Calculated properties

Q: What does ωB97M-V//r2SCAN+rVV10 give for the SiH4 adsorption complex on an amorphous SiO2 surface carrying Si-CH3 groups (4.1 groups/nm²) (adsorbed as the whole molecule, 0.69 per square nanometre) (remark: not checked against measurements; one small patch, and a learned potential made the glass)?
A: The adsorption energy (negative if bound) is -0.34 eV.

Q: What does HSE06 give for the point defect V_Si in HfSiO4 (I4_1/amd) (charge -3, spin 1/2, about Cs symmetry, nucleus: O with 1 Si at 1.62 Å and 2 Hf at 2.26 Å, 2.22 Å from the atom with the most spin) (remark: this charge is never the stable one)?
A: The net p spin on the atom (in its PAW sphere) is 0.066 electrons.

Task: estimate the LAK result for BaIr2B2 (I4/mmm) (r2SCAN structure).
Answer: ballistic conductance per area (across the (001) plane) 0.208 ×10¹⁵ S/m², ballistic conductance per area (across the (100) plane) 0.294 ×10¹⁵ S/m², ballistic conductance per area (across the (110) plane) 0.317 ×10¹⁵ S/m², ballistic conductance per area (across the (101) plane) 0.290 ×10¹⁵ S/m² and ballistic conductance per area (across the (111) plane) 0.313 ×10¹⁵ S/m²

Q: What does HSE06 on r2SCAN geometries give for an O atom (bonded to 1 In and 3 Zn; 2.96 Å from the defect) at an O vacancy (charge +2; the missing O was bonded to 1 In and 3 Zn; nearest metals Zn at 1.7 Å, In at 2.0 Å, Zn at 2.6 Å, Zn at 3.1 Å and Zn at 3.2 Å) in amorphous In-Zn oxide (In:Zn = 1:3) (remark: such values missed their lab check; a learned potential made the glass)?
A: The quadrupole coupling C_Q of ¹⁷O is 3.04 MHz.